DFT results

compound	system	functional	remark	result
m-hafnium oxide	interstitial Fe atom, ground-state configuration in each charge state	r²SCAN	the supercell may bias an open shell's anisotropy; not checked against measurements	linear strain dependence of the formation energy under in-plane biaxial tension on (001), defect charge +3, Fermi level pinned at the valence band edge -139 meV/%; ∂E_form/∂ε for [100] uniaxial loading with free lateral relaxation, tensile strain positive, charge +3, Fermi energy at the VBM 5 meV/%
α-cristobalite SiO2(101) with 4.9 single silanols per nm²	band of the antisymmetric Si-O stretch of O bonded to two Si (one mode per cell) at the reacting site before the step O-SiMe3* + GaMe3 → O-GaMe2* + SiMe4 (earlier: SiMe3(NMe2) binds at O-H and loses NMe2 as HNMe2), 1.6 nm² cell	rev-vdW-DF2	-	average bond length for the stretching mode 1.640 Å